Ge, defect pair of an interstitial F atom and an interstitial O atom (F_{i}–O_{i}), at the measured lattice, charge -1, atom: Ge with 1 O at 1.79 Å, 1 F at 2.13 Å and 3 Ge at 2.42 to 2.48 Å, 1.8 Å from the defect by PBEsol ΔSCF on r²SCAN geometries (remark: such values missed their lab check; one k-point can split like atoms by about 0.3 eV; it made Ge-O's shifts about four times too small) → ΔBE(Ge 2p) vs. defect-free bulk -0.08 eV